{"compound": "tetragonal La2Au2Zn intermetallic", "space_group": "P4/mbm", "method": "r²SCAN", "Zn 3d PDOS per atom integrated over occupied states": 10, "barycentre of the filled part of the Zn 3d band referenced to the Fermi energy [eV]": -7.07}
{"compound": "Rb2Ag2ZrSeS3", "space_group": "P1", "method": "r²SCAN+rVV10", "Rb 4p PDOS per atom integrated over occupied states": 6.0, "barycentre of the filled part of the Rb 4p band referenced to the valence band edge E_v [eV]": -10.79, "Ag 4d PDOS per atom integrated over occupied states": 9.8, "barycentre of the filled part of the Ag 4d band referenced to the valence band edge E_v [eV]": -3.46, "Zr 4d PDOS per atom integrated over occupied states": 2.9, "Se 4p PDOS per atom integrated over occupied states": 4.8}
{"compound": "RhV3S8", "space_group": "C2", "method": "r²SCAN+rVV10", "Rh 4d PDOS per atom integrated over occupied states": 7.7, "barycentre of the filled part of the Rh 4d band referenced to the Fermi energy [eV]": -3.58, "V 3d PDOS per atom integrated over occupied states": 3.7, "barycentre of the filled part of the V 3d band referenced to the Fermi energy [eV]": -2.79, "S 3p PDOS per atom integrated over occupied states": 4.4, "barycentre of the filled part of the S 3p band referenced to the Fermi energy [eV]": -3.31}
{"compound": "orthorhombic Sr2MgSnO5 (strontium magnesium tin oxide)", "space_group": "Cmc21", "method": "r²SCAN", "Sn 5s PDOS per atom integrated over occupied states": 0.7, "barycentre of the filled part of the Sn 5s band referenced to the valence band edge E_v [eV]": -6.03, "Sn 5p PDOS per atom integrated over occupied states": 0.9, "barycentre of the filled part of the Sn 5p band referenced to the valence band edge E_v [eV]": -3.45, "O 2p PDOS per atom integrated over occupied states": 5.3, "barycentre of the filled part of the O 2p band referenced to the valence band edge E_v [eV]": -1.54}